DFT results

Calculations on substitutional Rh on the Si site at the interstitial-type Frank partial dislocation in Si [Fd-3m] (Burgers vector 1/3⟨111⟩, line along ⟨110⟩, fault plane (111), core structure: 5/7 ring, with every atom fourfold, one defect per 15.4 Å of line) with DFT (r2SCAN) yield a dNN(Rh) at the dislocation core, q = 0 of 2.26 Å, a Löwdin Q(Rh), core site, charge state 0 of 0.20 e, a Hirshfeld moment on the Rh atom at the dislocation core (q = 0) of 0.17 μB, a distance of the lowest-energy site from the dislocation core centre, charge state 0 of 0.9 Å and an excess Voronoi volume of its most stable site in the clean dislocation core, for charge state 0 of -3.9 %. With harmonic transition-state theory on optB88-vdW//rev-vdW-DF2, we obtain for the surface reaction H2* + F* → HF* + H* on the Al-terminated RuAl(100) surface (remark: the same calculation in rev-vdW-DF2 missed its lab check on barriers) a log10 of the forward reaction rate per site in s⁻¹ at unit coverages and 200 °C of -7.0, a log10 of the forward reaction rate per site in s⁻¹ at unit coverages and 300 °C of -3.8 and a log10 of the forward reaction rate per site in s⁻¹ at unit coverages and 400 °C of -1.9. With DFT (r2SCAN), we obtain for a Zn atom (bonded to 4 O; 3.37 Å from the defect) at an O vacancy holding two H (charge +2; as one H on metal and a hydroxyl; the missing O was bonded to 2 In, 1 Ga and 1 Zn; nearest metals In at 1.6 Å, Ga at 2.4 Å, In at 2.5 Å, Zn at 2.8 Å and In at 3.7 Å) in amorphous In-Ga-Zn-O (In:Ga:Zn = 4:1:1) (remark: such values missed their lab check; a learned potential made the glass; the sign means little, as η is near 1) an electric quadrupole interaction constant C_Q(⁶⁷Zn) of -24.1 MHz and a quadrupole asymmetry parameter η of 0.96. With B2GP-PLYP-D3(BJ)//ωB97X-D3(BJ), we obtain for the loss of S⁻ from ZrS2 on gas-phase electron attachment to leave neutral ZrS (remark: not checked against measurements; a ground state's spin is unsure) a thermochemical threshold Eth(0 K) of 3.18 eV.